formula & system & functional & remark & result \\
\hline
cubic BN (F-43m) with Be at 6.25% of the B positions and a dopant density of 5.3 × 10²¹ /cm³ & neutral dopants in a periodic supercell, undoped r2SCAN lattice parameters, without SOC & LAK on r2SCAN geometries & not checked against measurements & computed undoped band-gap energy E_g0 5.528 eV \\
α-Ga2O3 (R-3c) doped with H on 4.17% of the O sites (2.6×10²¹ cm⁻³) & neutral dopants in a periodic supercell, undoped r2SCAN lattice parameters, without SOC & HSE06 on r2SCAN geometries & not checked against measurements & computed undoped band-gap energy E_g0 4.616 eV \\
anatase TiO2 (I41/amd) with Sn on 3.12% of the Ti sites (9.1×10²⁰ cm⁻³) & periodic array of neutral dopants, at the undoped r2SCAN lattice, no spin-orbit coupling & TASK on r2SCAN geometries & not checked against measurements & computed undoped band-gap energy E_g0 2.990 eV; computed eigenvalue gap between occupied and empty bands of the doped system on the k-mesh used 3.040 eV \\
oxygen-doped 4H-SiC (P6_3mc) containing 1.3×10²¹ cm⁻³ of substitutional O_C (2.78% of that sublattice) & neutral dopant in a periodic supercell, quasi-cubic site with 4 Si neighbors, undoped r2SCAN lattice parameters, C_s site symmetry, without SOC & TASK on r2SCAN geometries & not checked against measurements & computed undoped band-gap energy E_g0 2.955 eV \\
Ge-doped anatase TiO2 (I41/amd) with 3.12% of the Ti sites substituted (9.1×10²⁰ cm⁻³) & neutral dopants in a periodic supercell, undoped r2SCAN lattice parameters, without SOC & TASK on r2SCAN geometries & not checked against measurements & computed undoped band-gap energy E_g0 2.990 eV; computed eigenvalue gap between occupied and empty bands of the doped system on the k-mesh used 3.011 eV \\
Si3Ge (P-4m2) with Te on 1.56% of the Ge sites (1.9×10²⁰ cm⁻³) & ordered alloy, periodic array of neutral dopants, at the undoped r2SCAN lattice, no spin-orbit coupling & TASK on r2SCAN geometries & not checked against measurements & computed undoped band-gap energy E_g0 0.757 eV \\
2H-phase MoTe2 (P63/mmc) with 4.17% Os-for-Mo substitution (dopant concentration 5.4×10²⁰ cm⁻³) & 3D bulk layered phase, charge-neutral ordered dopants, undoped r2SCAN+rVV10 cell, mm2 dopant site, no spin-orbit & HSE06 on r2SCAN+rVV10 geometries & not checked against measurements & computed undoped band-gap energy E_g0 1.180 eV \\